{"compound": "Sc₃TiCu₄", "space_group": "P4/mmm, #123", "method": "MACE-MPA-0 (machine-learned potential)", "remark": "without LO-TO splitting", "highest optical phonon frequency at Γ [cm-1]": 176}
{"compound": "ZrSn3O8", "space_group": "Cm", "method": "HSE06", "calculated bandgap [eV]": 3.8}
{"compound": "Cd₂BeSeTe₂", "space_group": "Imm2, #44", "method": "HISS+SOC", "calculated minimum direct band gap [eV]": 1.867}
{"compound": "MoRu₃", "space_group": "P6₃/mmc, #194", "method": "r²SCAN", "frequency of the lowest Γ-point optical mode (negative values denote imaginary frequencies) [cm-1]": 119.5}